Simulation summary

Formula, Space group, Case, Functional, Remark, Result
amorphous In-Zn oxide (In:Zn = 1:5), -, "O atom (bonded to 2 In and 2 Zn; 2.84 Å from the defect) at an O vacancy (charge 0; the missing O was bonded to 2 In and 2 Zn; nearest metals In at 1.2 Å, Zn at 2.0 Å, In at 2.5 Å, Zn at 2.7 Å and Zn at 3.6 Å)", LAK on r2SCAN geometries, such values missed their lab check; a learned potential made the glass, ¹⁷O NMR quadrupolar coupling parameter C_Q -3.05 MHz
m-zirconium(IV) oxide, -, "complex formed by an O interstitial and a Si dopant on a Zr site, charge +1, spin 1/2, about C1 symmetry, nucleus: O with 1 O at 1.32 Å and 2 Zr at 2.24 to 2.55 Å, 1.32 Å from the atom with the most spin", DD-PBE0 on HSE06 geometries, -, isotropic hyperfine parameter a for ¹⁷O -25.5 MHz; anisotropic ¹⁷O hyperfine coupling constant b (A∥ = a + 2b) -62.6 MHz; quadrupolar coupling constant χ of oxygen-17 -14.9 MHz; Voronoi spin population of the atom 0.350 electrons
bare GaAs(110) surface, -, "surface Ga atom (bonded to 3 As, and to O of the adsorbate; 0.5 Å below the adsorbate-free surface's top heavy atom) beside intact adsorbed HCOOH, coverage 0.74 per nm²", HSE06 ΔSCF on r2SCAN+rVV10 geometries, "its lab check passed, but had no case like this; its calibration, in a metal, may not carry over", "Ga 2p3/2 BE (vs. E_vac of the adsorbate-free surface, one-point calibration to experiment) 1122.06 eV"
amorphous In-Zn oxide (In:Zn = 1:2), -, "In atom (with a share of the trapped electrons; neighbours O at 2.16, 2.20, 2.21 and 2.39 Å; nearest metal Zn at 2.83 Å; 1.82 Å from the defect) at an O vacancy with one H 2.4 Å away (charge -1; as H on metal; the missing O was bonded to 2 In and 2 Zn; the metals nearest to the vacant site are In at 1.8 Å, Zn at 2.2 Å, In at 2.4 Å, Zn at 2.4 Å and Zn at 3.5 Å)", HSE06 ΔSCF on r2SCAN geometries, "not checked against measurements; a learned potential made the glass; it may ionize in a larger cell; metals trap two of the electrons, and in HSE06 such forms are almost never as stable as charge +1; without the cell's charged background, about 0.2 eV higher per unit of positive charge", indium 3d core-level binding energy minus its mean value in the film without defects -0.89 eV
a shorted capacitor of wurtzite Zn0.67Mg0.33O (0001) between N-ended HfN(111) electrodes, -, "8 cation planes thick, ordered alloy with zigzag chains of the rarer cation, rock-salt HfN strained to fit the film, abrupt single-domain model", LDA on r2SCAN+rVV10 geometries, "not checked against measurements; an electrode reconstructed; a band edge is near the Fermi level in r2SCAN+rVV10, so carriers may spill into the film", "E⊥ in the film (normal to the film plane, negative if opposing P) -3.3 MV/cm"
elementary step *SiH3I → *SiH2I + *H over Sc/Si-terminated ScSi(010) (lattice parameters ordered c < a < b), -, -, harmonic transition-state theory on rev-vdW-DF2, "this method missed its lab check on barriers; the path may rise further; the barrier may be far too high, as the path may not begin at the reactant's lowest pose; it probably has a faster way to split; only an estimate, as no saddle converged", log10 of the reactive sticking coefficient at 300 °C 0.0
the reaction HCHO* → HCO* + H* on Mo(110) precovered with 1.1 PhMe per nm², -, 1.75 nm² cell, harmonic transition-state theory on rev-vdW-DF2, this method missed its lab check on clean surfaces' barriers, "base-10 logarithm of the forward reaction rate constant in s⁻¹ at 200 °C 10.0; base-10 logarithm of the forward reaction rate constant in s⁻¹ at 300 °C 10.6; base-10 logarithm of the forward reaction rate constant in s⁻¹ at 400 °C 11.0; log10 of the site-normalized backward rate constant in s⁻¹ at unit coverages, 300 °C 5.5"
"H loss from cyclo[C(CH2O)CHCHCHCH]* to the surface, giving cyclo[C(CHO)CHCHCHCH]* + H*, on Ir(100)", -, -, harmonic transition-state theory on RPBE//rev-vdW-DF2, -, "base-10 logarithm of the forward reaction rate constant in s⁻¹ at 200 °C 7.8; base-10 logarithm of the forward reaction rate constant in s⁻¹ at 300 °C 8.8; base-10 logarithm of the forward reaction rate constant in s⁻¹ at 400 °C 9.5; log10 of the site-normalized backward rate constant in s⁻¹ at unit coverages, 300 °C 6.3"
HCOOH* + O* → HCOO* + OH* over Ru(0001) at an O precoverage of 9.8 per nm², -, 1.02 nm² cell, rev-vdW-DF2, the saddle is mainly another motion than the bond's breaking, "transition-state O–H bond length for the bond being broken 1.57 Å; hydrogen-oxygen distance in the activated complex (bond being formed) 1.01 Å; ν‡ (magnitude of the imaginary frequency, fixed slab) 15 cm⁻¹; q_Bader(ads) at the TS -0.90 e"
InGaZnO4, P2/m, "Li on Zn's site next to W on In's site, Ga and Zn ordered in rows, charge +1, spin 1/2, on the In site with 6 O at a mean 2.19 Å, about C1 symmetry, nucleus: Zn with 4 O at 1.94 to 2.06 Å, 3.51 Å from the atom with the most spin", r2SCAN on HSE06 geometries, sensitive to the k-mesh, CQ(⁶⁷Zn) 10.7 MHz; Voronoi spin population of the atom 0.002 electrons
"Si0.5Ge0.5(100), with OH on each dimer's Si and H on its Ge, on alternate sides of the row", -, "F atom (bonded to Si of the surface; F-surface Si 1.65 Å) of reacted SF6 (split into F4S (with no bond to the surface) and 2 × F (on Si)), coverage 0.82 per nm²", r2SCAN ΔSCF on r2SCAN+rVV10 geometries, not checked against measurements; one random arrangement of the alloy; other products may be lower, "EB(F 1s) − EB(F 1s, F bonded to S in SF6 gas) -4.69 eV; initial-state contribution to the F 1s core-level shift relative to F bonded to S in gas-phase SF6 -1.76 eV; final-state term of ΔBE(F 1s) vs. gas-phase SF6 (reference F bonded to S) -2.93 eV"
"ZnO in the layered hexagonal phase constrained to stay flat, with S replacing 2.08% of the anions", -, "stress-free, Zn48O47S cell", PBEsol, not checked against measurements, "energy difference from the wurtzite phase, E − E_wurtzite 128.0 meV per formula unit"